Simulation summary

When the displacement of H₂O from [Al(H₂O)₆]³⁺ by C₆H₁₅NO₃ to form [Al(C₆H₁₅NO₃)(H₂O)₅]³⁺ in aqueous solution (ligand, in any protonation state: triethanolamine) is calculated with ωB97M-V/SMD//B3LYP-D4 with no outer waters (remark: this method missed its lab check; the method's mean absolute error on like measurements is 9.3 log units), the log K for binding at 25 °C is 13.6 and the standard Gibbs free energy change for the reaction at 25 °C is -77.8 kJ mol⁻¹.
When the complexation equilibrium [Fe(C₆H₄O₂)(H₂O)₄](aq) + C₆H₄O₂²⁻(aq) ⇌ [Fe(C₆H₄O₂)₂(H₂O)]²⁻(aq) + 3 H₂O (ligand, in any protonation state: catecholate) is calculated with PBE0-D3(BJ)/SMD//B3LYP-D4 with 12 explicit outer waters (remark: the same calculation in ωB97M-V/SMD missed its lab check; the method's mean absolute error on like measurements is 3.3 log units), the log K for binding at 25 °C is 6.5.
When the anation of [Ir(H₂O)₆]³⁺ by C₂H₂N₃⁻ in aqueous medium to yield [Ir(C₂H₃N₃)(OH)(H₂O)₄]²⁺ and H₂O (ligand, in any protonation state: 1,2,4-triazole) is calculated with ωB97M-V/SMD//B3LYP-D4 with 12 explicit outer waters (remark: this method missed its lab check; the method's mean absolute error on like measurements is 2.5 log units), the log K for binding at 25 °C is 17.9 and the standard Gibbs free energy change for the reaction at 25 °C is -101.9 kJ mol⁻¹.
When the reaction [Mn(H₃SiO₄)(H₂O)₅]⁺ + H₃SiO₄⁻ ⇌ [Mn(H₃SiO₄)₂(H₂O)₄] + H₂O in water (ligand, in any protonation state: silicate) is calculated with PBE0-D3(BJ)/SMD//B3LYP-D4 with no outer waters (remark: the same calculation in ωB97M-V/SMD missed its lab check; the method's mean absolute error on like measurements is 10.0 log units), the log K for binding at 25 °C is 9.4.
When NH₃ binding to [Sn(H₂O)₅]²⁺ in water (giving [Sn(NH₃)(H₂O)₄]²⁺ + H₂O) is calculated with PBE0-D3(BJ)/SMD//B3LYP-D4 with no outer waters (remark: the same calculation in ωB97M-V/SMD missed its lab check; the method's mean absolute error on like measurements is 10.0 log units), the log K for binding at 25 °C is 6.6.
We ran ωB97M-V/SMD//B3LYP-D4 with 12 explicit outer waters on the reaction [Au(C₂H₅NO₂)(OH)(H₂O)₂]²⁺ + C₂H₄NO₂⁻ ⇌ [Au(C₂H₄NO₂)₂]⁺ + 3 H₂O in aqueous solution (ligand, in any protonation state: glycinate) (remark: this method missed its lab check; the method's mean absolute error on like measurements is 2.5 log units; a structure keeps a stray imaginary mode) and found that its log K for binding at 25 °C is 16.1 and its standard Gibbs free energy change for the reaction at 25 °C is -91.9 kJ mol⁻¹.
When the complexation equilibrium [Mn(C₂O₄)(H₂O)₄](aq) + C₂O₄²⁻(aq) ⇌ [Mn(C₂O₄)₂(H₂O)₂]²⁻(aq) + 2 H₂O (ligand, in any protonation state: oxalate) is calculated with r²SCAN-D4/SMD//B3LYP-D4 with 12 explicit outer waters (remark: the same calculation in ωB97M-V/SMD missed its lab check; the method's mean absolute error on like measurements is 2.9 log units), the log K for binding at 25 °C is 2.7.
When the complexation reaction [V(H₂O)₆]³⁺ + C₄H₄O₆²⁻ = [V(C₄H₄O₆)(H₂O)₄]⁺ + 2 H₂O in water (ligand, in any protonation state: L-tartrate) is calculated with ωB97M-V/SMD//B3LYP-D4 with no outer waters (remark: this method missed its lab check; the method's mean absolute error on like measurements is 9.3 log units), the log K for binding at 25 °C is 21.6 and the standard Gibbs free energy change for the reaction at 25 °C is -123.2 kJ mol⁻¹.
We ran LC-ωPBE-D3(BJ)/SMD//B3LYP-D4 with no outer waters on the anation of [Mn(H₂O)₆]³⁺ by H₃SiO₄⁻ in aqueous medium to yield [Mn(H₃SiO₄)(H₂O)₅]²⁺ and H₂O (ligand, in any protonation state: silicate) (remark: the same calculation in ωB97M-V/SMD missed its lab check; the method's mean absolute error on like measurements is 10.4 log units) and found that its log K for binding at 25 °C is 27.1.
We ran r²SCAN-D4/SMD//B3LYP-D4 with no outer waters on the aqueous equilibrium [Ir(H2O)6]³⁺ + C3H4N2 ⇌ [Ir(C3H4N2)(H2O)5]³⁺ + H2O (ligand, in any protonation state: imidazole) (remark: the same calculation in ωB97M-V/SMD missed its lab check; the method's mean absolute error on like measurements is 10.1 log units) and found that its log K for binding at 25 °C is 15.7.
When the aqueous equilibrium [FeBr(H2O)5]²⁺ + Br⁻ ⇌ [FeBr2(H2O)4]⁺ + H2O is calculated with ωB97M-V/SMD//B3LYP-D4 with no outer waters (remark: this method missed its lab check; the method's mean absolute error on like measurements is 9.3 log units), the log K for binding at 25 °C is 9.1 and the standard Gibbs free energy change for the reaction at 25 °C is -51.7 kJ mol⁻¹.
We ran ωB97M-V/SMD//B3LYP-D4 with 12 explicit outer waters on the reaction [VO(H₂O)₅]²⁺ + C₂H₄NO₂⁻ ⇌ [VO(C₂H₄NO₂)(H₂O)₃]⁺ + 2 H₂O in aqueous solution (ligand, in any protonation state: glycinate) (remark: this method missed its lab check; the method's mean absolute error on like measurements is 2.5 log units; a structure keeps a stray imaginary mode) and found that its log K for binding at 25 °C is 9.4 and its standard Gibbs free energy change for the reaction at 25 °C is -53.7 kJ mol⁻¹.
We ran LC-ωPBE-D3(BJ)/SMD//B3LYP-D4 with no outer waters on the aqueous equilibrium [Fe(C2H4NO2)2(H2O)2]⁺ + C2H4NO2⁻ ⇌ [Fe(C2H4NO2)3] + 2 H2O (ligand, in any protonation state: glycinate) (remark: the same calculation in ωB97M-V/SMD missed its lab check; the method's mean absolute error on like measurements is 10.4 log units) and found that its log K for binding at 25 °C is 17.7.
When C₂H₇NO binding to [Pb(C₂H₇NO)(H₂O)₃]²⁺ in water (giving [Pb(C₂H₇NO)₂(H₂O)₂]²⁺ + H₂O) (ligand, in any protonation state: ethanolamine) is calculated with ωB97M-V/SMD//B3LYP-D4 with 12 explicit outer waters (remark: this method missed its lab check; the method's mean absolute error on like measurements is 2.5 log units; a structure keeps a stray imaginary mode), the log K for binding at 25 °C is 2.9 and the standard Gibbs free energy change for the reaction at 25 °C is -16.7 kJ mol⁻¹.
When the binding of C₆H₆NO₆³⁻ to [Fe(H₂O)₆]³⁺ in water to give [Fe(C₆H₆NO₆)(H₂O)₂] and 4 H₂O (ligand, in any protonation state: nitrilotriacetate) is calculated with ωB97M-V/SMD//B3LYP-D4 with 12 explicit outer waters (remark: this method missed its lab check; the method's mean absolute error on like measurements is 2.5 log units), the log K for binding at 25 °C is 23.9 and the standard Gibbs free energy change for the reaction at 25 °C is -136.4 kJ mol⁻¹.
When the aqueous equilibrium [Cu(H2O)6]²⁺ + C6H6NO6³⁻ ⇌ [Cu(C6H6NO6)(H2O)2]⁻ + 4 H2O (ligand, in any protonation state: nitrilotriacetate) is calculated with PBE0-D3(BJ)/SMD//B3LYP-D4 with 12 explicit outer waters (remark: the same calculation in ωB97M-V/SMD missed its lab check; the method's mean absolute error on like measurements is 3.3 log units), the log K for binding at 25 °C is 23.3.